{"compound": "pristine Ru(0001)", "system": "reaction NMe3 → C3H8N* + H* (by C-H scission; NMe3 = trimethylamine), 1.01 nm² cell", "method": "optB88-vdW//r²SCAN+rVV10", "remark": "not checked against measurements", "reaction energy from the separated reactants to the adsorbed products, with the surface annealed [eV]": -1.53}
{"compound": "decomposition of surface-bound BHBr to surface-bound BBr and hydrogen adatom on Mo(321)", "method": "optB88-vdW//rev-vdW-DF2", "remark": "not checked against measurements", "reaction energy relative to isolated adsorbed species, without coadsorbate interactions [eV]": -0.69}